Q: What does r²SCAN+rVV10 give for the AbA BcB AbA BcB polytype of 4-layer MoSe2 (sites lettered from the bottom, anions in capitals, doped by two symmetric gates, carriers at 300 K, atoms held fixed, steps are vacuum above minus below, each extrapolated to the plane midway between the outermost atoms) (remark: this method missed its lab check)?
A: The potential step ΔV at 3×10¹³ cm⁻² hole doping is -43.4 mV, the potential step ΔV at 1×10¹³ cm⁻² hole doping is -53.3 mV, the potential step ΔV at 0.3×10¹³ cm⁻² hole doping is -51.2 mV, the Δφ at zero carrier concentration is -48.4 mV, the electrostatic potential step at n_e = 0.3×10¹³ cm⁻² is -48.4 mV and the electrostatic potential step at n_e = 1×10¹³ cm⁻² is -41.9 mV.

Q: What does r²SCAN+rVV10 give for a 3-layer stack of InSe in AbbA BccB AbbA stacking (sites lettered from the bottom, anions in capitals, doped by two symmetric gates, carriers at 300 K, atoms held fixed, steps are vacuum above minus below, each extrapolated to the plane midway between the outermost atoms) (remark: this method missed its lab check)?
A: The potential step ΔV at 3×10¹³ cm⁻² hole doping is 0.1 mV, the potential step ΔV at 1×10¹³ cm⁻² hole doping is 0.0 mV, the potential step ΔV at 0.3×10¹³ cm⁻² hole doping is 0.0 mV, the Δφ at zero carrier concentration is 0.0 mV, the electrostatic potential step at n_e = 0.3×10¹³ cm⁻² is 0.0 mV and the electrostatic potential step at n_e = 1×10¹³ cm⁻² is 0.0 mV.